monoclinic Ti3Ni4Si4 (C2/m, #12), v(Si)^{0} center (9-fold site), 33-atom cell, from the pure elements
functional: optB88-vdW
remark: doubtful: it includes the strain energy of another functional's geometry
defect formation energy: 3.13 eV

hexagonal Au2Cu (P-62m, #189), (10-10) surface, 6.5 Å film
functional: DFT (r2SCAN)
density of states within about 0.2 eV of the Fermi level: 0.307 states/eV per atom

BaMnS2O8 (P321), neutral O vacancy (3-fold site), 36-atom cell
functional: DFT (PBEsol)
net spin moment of the cell: 15 μB
largest spin moment on one atom: 4.271 μB

V3Al (Pm-3n), Li substituting for Al, 1 in 8
functional: r2SCAN+rVV10
density of states within about 0.4 eV of the Fermi level: 1.212 states/eV per atom
spin polarisation near the Fermi level: -8.62 %
net spin moment of the cell: 14.19 μB
largest spin moment on one atom: 0.528 μB

Cu3Sc2AlSiSe8 (P-4)
functional: AM05
remark: doubtful: it includes the strain energy of another functional's geometry
energy of mixing from Cu3Sc3SiSe8 and Cu3Al3SiSe8 in the P-4 structure: 2.445 meV/atom

Cd4ZnSe4Te (Cm)
functional: PBEsol0
calculated widest gap near the Fermi level: 1.968 eV
calculated gap between filled and empty levels: 1.968 eV

monoclinic Cd4Hg3S5Se2 (Cm, #8), Sb(Se) center (next to 3 Cd and 1 Hg), 1 in 6
functional: DFT (LDA)
remark: doubtful: it includes the strain energy of another functional's geometry
substitution energy: 1.90 eV

monoclinic LiInSi2O6 (C2/c, #15), (001) surface, 5.1 Å film
functional: hybrid DFT (HSE06)
surface energy: 1.30 J/m2

pyrite-type GeN2, (001) surface, 9.4 Å film
functional: rev-vdW-DF2
surface energy: 1.95 J/m2

CoAl (P213), (001) surface, 4.5 Å film
functional: DFT (PBEsol)
calculated band gap: 0.00 eV
expt.: bulk CoAl (Pm-3m): band gap 0 eV (metallic, no gap)

orthorhombic Fe5CoPdPt3 (Pmm2, #25)
functional: EAM (force field)
shear modulus (Hill average): 49.05 GPa
Young's modulus (Hill average): 135.2 GPa
highest zone-centre vibration of the computed cell: 261.7 cm⁻¹
energy of mixing from Fe5CoPt4 and Fe5CoPd4 in the Pmmm structure: 5.085 meV/atom
Poisson's ratio (Hill average): 0.378
longitudinal speed of sound in a polycrystal: 4.284 km/s

cubic HfNiPdSn (F-43m, #216)
functional: HISS
calculated band gap: 0.00 eV

orthorhombic LiCuZnHfS4 (P222, #16)
functional: DFT (PBEsol)
volume: 19.9 Å³/atom

hexagonal YAgAl (P-6m2, #187), v(Y)^{0} center (site 1 of 2), 36-atom cell, from the pure elements
functional: OFR2
remark: doubtful: it includes the strain energy of another functional's geometry
defect formation energy: 3.01 eV

tetragonal BaLaAu4 (I-4m2, #119), (100) surface, 8.4 Å film
functional: r2SCAN+SOC
remark: doubtful: it includes the strain energy of another functional's geometry
surface energy: 0.82 J/m2

TaW7 (Pm-3), Zr substituting for Ta, 1 in 8
functional: OFR2
remark: doubtful
density of states within about 0.4 eV of the Fermi level: 0.522 states/eV per atom